Simulation summary

Within B2GP-PLYP-D3(BJ)//ωB97X-D3(BJ), gaseous BH2(NH3) (name: amminedihydridoboron) (remark: not checked against measurements) is found to have a vertical ionisation energy (VIE) of 6.06 eV, an IE_ad of 5.55 eV, an adiabatic electron affinity (optimised anion fragmented but still loosely held together) of 1.46 eV and a VDE (anion optimizes to a loose complex of fragments) of 1.31 eV.
gaseous SbCl2(NMe2) (name: dichloro(dimethylamido)antimony) was studied in r2SCAN-D4//ωB97X-D3(BJ) (remark: not checked against measurements), where its vertical ionisation energy (VIE) equals 8.55 eV, its IE_ad equals 7.89 eV, its adiabatic electron affinity equals 1.52 eV and its vertical detachment energy (VDE) of the anion equals 2.80 eV.
gaseous NiOBr (name: bromooxonickel) was studied in PBE0-D3(BJ)//ωB97X-D3(BJ) (remark: not checked against measurements), where its vertical ionisation energy (VIE) equals 10.50 eV, its adiabatic ionization energy (AIE) including structural rearrangement of the cation equals 9.89 eV, its vertical first electron affinity equals 3.23 eV, its adiabatic electron affinity equals 3.21 eV and its vertical detachment energy (VDE) of the anion equals 3.30 eV.
gaseous Si2H5 (name: disilanyl radical) was studied in CCSD(T)//ωB97X-D3(BJ) (remark: not checked against measurements), where its vertical ionisation energy (VIE) equals 8.31 eV, its vertical first electron affinity equals 1.20 eV, its adiabatic electron affinity equals 1.82 eV and its vertical detachment energy (VDE) of the anion equals 2.45 eV.